DFT results

ZrPbAg₂Cl₈ in No. 2 / r2SCAN / r2SCAN band gap without spin-orbit coupling 2.26 eV
In₃Pd₂IrY₃ in No. 189 / r2SCAN / imaginary dielectric function ε2 (interband only) at 0.5 eV 63 / imaginary dielectric function ε2 (interband only) at 0.75 eV 46 / imaginary dielectric function ε2 (interband only) at 1 eV 36 / imaginary dielectric function ε2 (interband only) at 1.25 eV 20 / imaginary dielectric function ε2 (interband only) at 1.5 eV 15 / imaginary dielectric function ε2 (interband only) at 2 eV 13
Ir₃Ti₂Sc in No. 123 / r2SCAN / magnitude of the Ti quadrupole coupling constant 3.60 MHz / maximum titanium nuclear quadrupole resonance (NQR) frequency 0.772 MHz
CsSeO2F in P21/m / r²SCAN+rVV10 / electric field gradient Vzz at Cs -2.87 ×10²¹ V/m² / (Vxx − Vyy)/Vzz at the Cs site 0.38 / magnitude of the Cs quadrupole coupling constant 0.238 MHz / maximum cesium nuclear quadrupole resonance (NQR) frequency 0.050 MHz / electric field gradient Vzz at Se -39.5 ×10²¹ V/m² / (Vxx − Vyy)/Vzz at the Se site 0.85
BiGa₅Mg₆ in No. 65 / r2SCAN / lightness (L*) 89 / CIELAB a* -1 / CIE b* 2 / CIE 1976 a,b chroma 3
Mg2ZrPd8 in C2/m / r2SCAN / imaginary dielectric function ε2 (interband only) at 3 eV 15 / imaginary dielectric function ε2 (interband only) at 5 eV 5.7
V₂Ag₂O₇ in No. 12 / HSE06 / max. abs. magnetic moment per Ag atom (within atomic spheres) 0.48 Bohr magnetons
PuThK₂Se₄ in No. 10 / r²SCAN+rVV10 / E_form -1.8 eV per atom